DFT (r2SCAN) gives VAuZn in Cmcm a plasma frequency of 4.17 eV, a rms Fermi velocity of 4.24 ×10⁵ m/s, a resistivity times mean free path of 14.6 ×10⁻¹⁶ Ω m², a lowest plasma frequency of 2.52 eV, a highest plasma frequency of 4.90 eV and a resistivity times mean free path along best axis of 11.3 ×10⁻¹⁶ Ω m².
DFT (r2SCAN) predicts that MnFe7 in Im-3m has a magnetisation of 2.67 T and a spin polarisation at Fermi level of -57 %.
r2SCAN+rVV10 gives CsInCl2 in C2/m a quadrupole coupling size (In) of 223 MHz and a highest NQR line (In) of 36.7 MHz.
DFT (r2SCAN) predicts that Sr2MoO5 in P1 has an elastic constant (C24) of -0.1 GPa, an elastic constant (C25) of 0.7 GPa, an elastic constant (C26) of 1.4 GPa, an elastic constant (C34) of 0.1 GPa, an elastic constant (C35) of 0.0 GPa and an elastic constant (C36) of -2.0 GPa.
DFT (r2SCAN) gives Au7Bi2 in R-3m a formation energy of 0.04 eV/atom.
r2SCAN + spin-orbit coupling gives K2Bi2O5 in P1 a valence spin splitting of 11 meV, a conduction spin splitting of 36 meV and a conduction spin splitting coefficient α of 0.25 eV Å.
DFT (r2SCAN) gives Ba2PdIr3O12 in R-3m a mean Bader charge (Ba) of 1.71 e, a mean Bader charge (Pd) of 1.48 e, a mean Bader charge (Ir) of 2.18 e and a mean Bader charge (O) of -0.95 e.
DFT (r2SCAN) gives La2YAlO in P4/mmm an elastic constant (C11) of 140 GPa, an elastic constant (C12) of 24.6 GPa, an elastic constant (C13) of 50.0 GPa, an elastic constant (C33) of 140 GPa, an elastic constant (C44) of 48.3 GPa and an elastic constant (C66) of 24.8 GPa.
DFT (r2SCAN) predicts that yavapaiite-type BaGe(PO4)2 in C2/m has a gap slope with pressure of 79.8 meV/GPa, a computed gap slope with log volume of -5.60 eV, a computed least direct gap slope with log volume of -5.98 eV and a hydrostatic bulk modulus of 70.2 GPa.
DFT (r2SCAN) predicts that Sc3AsTe in P21/m has a states at Fermi level with spin-orbit coupling of 0.54 per eV per atom.
DFT (r2SCAN) gives ZrPt6Ga in P4/mmm a states at Fermi level with spin-orbit coupling of 0.50 per eV per atom.
DFT (r2SCAN) predicts that CuAgAuZn3 in P2_1/m has a volume of 14.9 Å³/atom.
r2SCAN+rVV10 predicts that Cs2ZrBr4Cl2 in C2/m has a quadrupole coupling size (Zr) of 18.2 MHz, a highest NQR line (Zr) of 5.45 MHz, a field gradient Vzz (Br) of 13.9 ×10²¹ V/m², a field gradient's asymmetry (Br) of 0.24, a quadrupole coupling size (Br) of 103 MHz and a highest NQR line (Br) of 52.3 MHz.
DFT (r2SCAN) gives BaPt2Sn2 in P4/nmm an interband ε2 (3 eV) of 5.9 and an interband ε2 (5 eV) of 7.5.
r2SCAN+rVV10 gives Ba2MgIn2As4 in C2/m an energy above hull of 62 meV/atom, a cohesive energy of 3.52 eV/atom and a density of 5.55 g/cm³.
DFT (r2SCAN) gives YIr2Ga2 in P4/nmm a states at the Fermi level of 0.40 per eV per atom.